Q: What does r2SCAN give for an In atom (with a share of the trapped electrons; neighbours O at 2.06, 2.33, 2.33 and 2.45 Å; nearest metal Zn at 2.68 Å; 4.58 Å from the defect) at interstitial H (charge -1; as a hydroxyl; nearest metals Zn at 2.1 Å, Ga at 2.4 Å, In at 2.5 Å, Zn at 2.6 Å and Zn at 2.7 Å) in amorphous InGaZnO4 (remark: such values missed their lab check, which had only other elements; a learned potential made the glass; metals trap two of the electrons, and in HSE06 such forms are almost never as stable as charge +1; includes a lasting rearrangement of the glass)?
A: The ¹¹⁵In nuclear quadrupole coupling constant (C_Q) is -359 MHz and the quadrupolar asymmetry is 0.43.